wurtzite aluminum nitride, Cl on the N site, charge +1, spin 1/2, about Cs symmetry, nucleus: Al with 4 N at 1.86 to 1.90 Å, 4.91 Å from the atom with the most spin, mean of 2 alike / DFT-HSE06 (remark: the isotropic part lacks core polarization) / ²⁷Al principal hyperfine constant A<sub>ii</sub> (smallest in magnitude): 33.8 MHz / intermediate-magnitude principal component of A(²⁷Al): 33.9 MHz / aluminum-27 A-tensor principal value with the largest magnitude: 38.5 MHz
alpha-Al2O3 [R-3c], P on Al's site, charge -3, spin 1/2, about C1 symmetry, nucleus: Al with 6 O at 1.83 to 1.98 Å, 4.49 Å from the atom with the most spin / DFT-HSE06 (remark: this charge is never the stable one; the isotropic part lacks core polarization) / ²⁷Al principal hyperfine constant A<sub>ii</sub> (smallest in magnitude): 17.9 MHz / intermediate-magnitude principal component of A(²⁷Al): 18.1 MHz / aluminum-27 A-tensor principal value with the largest magnitude: 21.6 MHz